Simulation summary

the study of a defect (r2SCAN, against HSE06's band edges) run on tetragonal lanthanum orthovanadate in I4_1/amd, #141, H at an interstitial site finished: formation energy of the defect with the Fermi level at mid-gap, under growth conditions that favour it = 0.12 eV
the study of a defect (r2SCAN, against HSE06's band edges) run on AgAuAl2O4 in P-6m2, #187, N incorporated on the O sublattice finished: formation energy of the defect with the Fermi level at mid-gap, under growth conditions that favour it = 4.62 eV
the study of a defect (r2SCAN+rVV10, against HSE06's band edges, with one trapped carrier's self-interaction removed) run on Sr2BiAlS5 in Pnma, #62, Mg incorporated on the Al sublattice finished: formation energy of the defect with the Fermi level at mid-gap, under growth conditions that favour it = 0.63 eV
the study of a defect (r2SCAN+rVV10, against HSE06's band edges) run on BeSiAs2 in Pna2_1, #33, H at an interstitial site finished: formation energy of the defect with the Fermi level at mid-gap, under growth conditions that favour it = 1.82 eV
the study of a defect (r2SCAN, against HSE06's band edges) run on Cs2Zn3S4 in Ibam, #72, Ge incorporated on the Zn sublattice finished: formation energy of the defect with the Fermi level at mid-gap, under growth conditions that favour it = 1.32 eV
the study of a defect (r2SCAN, against HSE06's band edges) run on K2Ba10Sb(BO3)6I in I4/mcm, #140, H at an interstitial site finished: formation energy of the defect with the Fermi level at mid-gap, under growth conditions that favour it = 0.06 eV
the study of a defect (r2SCAN, against HSE06's band edges) run on CaLu2HfSe6 in C2/m, #12, missing Se atom finished: formation energy of the defect with the Fermi level at mid-gap, under growth conditions that favour it = 1.24 eV
the study of a defect (r2SCAN, against HSE06's band edges) run on Tm3YS6 in R3, Ca on Tm's site finished: formation energy of the defect with the Fermi level at mid-gap, under growth conditions that favour it = 0.16 eV
the study of a defect (r2SCAN+rVV10, against HSE06's band edges) run on Zn4GeTe5 in P3m1, #156, H at an interstitial site finished: formation energy of the defect with the Fermi level at mid-gap, under growth conditions that favour it = 1.50 eV
the study of a defect (r2SCAN+rVV10, against HSE06's band edges) run on Sc2CF2 in P-3m1, #164, H at an interstitial site finished: formation energy of the defect with the Fermi level at mid-gap, under growth conditions that favour it = 0.86 eV
the study of a defect (r2SCAN, against HSE06's band edges, with one trapped carrier's self-interaction removed) run on Mg3BeTe4 in I-42m, #121, Li incorporated on the Mg sublattice finished: formation energy of the defect with the Fermi level at mid-gap, under growth conditions that favour it = -0.15 eV
the study of a defect (r2SCAN, against HSE06's band edges) run on BaCu2O2 in I4_1/amd, #141, N incorporated on the O sublattice finished: formation energy of the defect with the Fermi level at mid-gap, under growth conditions that favour it = 3.15 eV
the study of a defect (r2SCAN+rVV10, against HSE06's band edges) run on NaGeB3 in Amm2, interstitial H finished: formation energy of the defect with the Fermi level at mid-gap, under growth conditions that favour it = 1.95 eV
the study of a defect (r2SCAN, against HSE06's band edges) run on Mg2GeSe3 in P-3m1, #164, H at an interstitial site finished: formation energy of the defect with the Fermi level at mid-gap, under growth conditions that favour it = 2.06 eV
the study of a defect (r2SCAN, against HSE06's band edges) run on Zr4O4Se3S in R3, #146, N incorporated on the O sublattice finished: formation energy of the defect with the Fermi level at mid-gap, under growth conditions that favour it = 0.59 eV
the study of a defect (r2SCAN, against HSE06's band edges) run on Hf5Ge2Si3O20 in I-4, #82, Ni at an interstitial site finished: formation energy of the defect with the Fermi level at mid-gap, under growth conditions that favour it = 3.76 eV, E_f(Ni_i) at E_F = E_VBM + E_g/2 with μ_Ni at its elemental value = 3.69 eV
the study of a defect (r2SCAN+rVV10, against HSE06's band edges) run on Ag2Cd2Be2AlBS8 in P-4, #81, Pd incorporated on the Ag sublattice finished: formation energy of the defect with the Fermi level at mid-gap, under growth conditions that favour it = 1.10 eV
the study of a defect (r2SCAN, against HSE06's band edges) run on Li4Cu2SbAsS8 in P-4, Cu vacancy finished: formation energy of the defect with the Fermi level at mid-gap, under growth conditions that favour it = 0.57 eV
the study of a defect (r2SCAN, against HSE06's band edges, with one trapped carrier's self-interaction removed) run on ZnBeS2 in Pna21, P on S's site finished: formation energy of the defect with the Fermi level at mid-gap, under growth conditions that favour it = 0.45 eV
the study of a defect (r2SCAN, against HSE06's band edges) run on Bi2MgTiO6 (bismuth magnesium titanate) in R3, #146, Li at an interstitial site finished: formation energy of the defect with the Fermi level at mid-gap, under growth conditions that favour it = 1.47 eV, E_f(Li_i) at E_F = E_VBM + E_g/2 with μ_Li at its elemental value = -0.94 eV
the study of a defect (r2SCAN, against HSE06's band edges, with one trapped carrier's self-interaction removed) run on MgPtMoO6 in P-42_1m, #113, K at an interstitial site finished: formation energy of the defect with the Fermi level at mid-gap, under growth conditions that favour it = 5.86 eV
the study of a defect (r2SCAN, against HSE06's band edges, with one trapped carrier's self-interaction removed) run on SrPb2NdGaTi3O12 in P1, #1, Al incorporated on the Ti sublattice finished: formation energy of the defect with the Fermi level at mid-gap, under growth conditions that favour it = 0.11 eV
the study of a defect (r2SCAN, against HSE06's band edges) run on Re6GaAs13 in R3m, interstitial H finished: formation energy of the defect with the Fermi level at mid-gap, under growth conditions that favour it = 1.47 eV
the study of a defect (r2SCAN, against HSE06's band edges) run on ScGa3O6 in Cm, interstitial H finished: formation energy of the defect with the Fermi level at mid-gap, under growth conditions that favour it = 0.16 eV